## ordered Cs0.4Na0.6Br (C2/m)
PET-OMat-S+D3(BJ) (machine-learned potential) results
shear modulus (Hill average): 7.64 GPa
Young's modulus (Hill average): 19.81 GPa
highest zone-centre vibration of the computed cell: 180.2 cm⁻¹
Poisson's ratio (Hill average): 0.297
longitudinal speed of sound in a polycrystal: 2.733 km/s
transverse speed of sound in a polycrystal: 1.468 km/s

## TaW3Mo8 (Immm)
PET-MAD-S 1.6 (machine-learned potential) results
shear modulus (Hill average): 99.99 GPa
Young's modulus (Hill average): 256.6 GPa
Poisson's ratio (Hill average): 0.283
longitudinal speed of sound in a polycrystal: 5.047 km/s
transverse speed of sound in a polycrystal: 2.776 km/s
elastic Debye temperature: 365.6 K

## GdLa2O3 (P-3m1)
SevenNet-l3i5 (machine-learned potential) results
shear modulus (Hill average): 55.98 GPa
Young's modulus (Hill average): 148.4 GPa
elastic constant C11: 216.9 GPa
elastic constant C12: 103.7 GPa
elastic constant C13: 107.3 GPa
elastic constant C33: 203.6 GPa

## Ta2VSi2 (P4/mbm)
PET-OMat-S (machine-learned potential) results
shear modulus (Hill average): 117.8 GPa
Young's modulus (Hill average): 295.5 GPa
elastic constant C11: 329.1 GPa
elastic constant C12: 126.7 GPa
elastic constant C13: 144.2 GPa
elastic constant C33: 311.5 GPa

## Fe3Co2Pt4Ni (Pmm2)
MACE-MPA-0 (machine-learned potential) results
shear modulus (Hill average): 88.02 GPa
Young's modulus (Hill average): 231.3 GPa
Poisson's ratio (Hill average): 0.314
longitudinal speed of sound in a polycrystal: 4.828 km/s
transverse speed of sound in a polycrystal: 2.514 km/s
elastic Debye temperature: 352.5 K

## HfNb2Mo8 (C2/m)
MACE-MPA-0 (machine-learned potential) results
shear modulus (Hill average): 92.04 GPa
Young's modulus (Hill average): 248.4 GPa
Poisson's ratio (Hill average): 0.349
longitudinal speed of sound in a polycrystal: 6.209 km/s
transverse speed of sound in a polycrystal: 2.988 km/s
elastic Debye temperature: 392.2 K

## Be2Si2AsP3 (Pm)
SevenNet-0 (machine-learned potential) results
shear modulus (Hill average): 23.67 GPa
Young's modulus (Hill average): 64.18 GPa
highest zone-centre vibration of the computed cell: 492.8 cm⁻¹
energy of mixing from BeSiP2 and BeSiAs2 in the Pmn21 structure: -13.41 meV/atom
Poisson's ratio (Hill average): 0.356
longitudinal speed of sound in a polycrystal: 6.010 km/s

## CuIrPt2Ni4Al8 (C2/m)
PET-OMat-S (machine-learned potential) results
shear modulus (Hill average): 41.12 GPa
Young's modulus (Hill average): 113.9 GPa
highest zone-centre vibration of the computed cell: 342.2 cm⁻¹
energy of mixing from IrPtNi2Al4 and CuPtNi2Al4 in the R-3m structure: 0.913 meV/atom
Poisson's ratio (Hill average): 0.385
longitudinal speed of sound in a polycrystal: 5.036 km/s